Q: What does PET-OMat-S (machine-learned potential) give for a freestanding sheet of TaSnS4 (P2/m, no. 10) (layer number N = 1) (remark: doubtful: it includes the strain energy of another functional's geometry)?
A: The formation energy per atom is -0.69 eV/atom.

Q: What does PBEsol give for beta-nickel monoaluminide (remark: doubtful: it includes the strain energy of another functional's geometry)?
A: The formation energy per atom is -0.68 eV/atom.
In the lab, NiAl (Pm-3m) shows a formation enthalpy of -28.1 kcal/mol (298 K).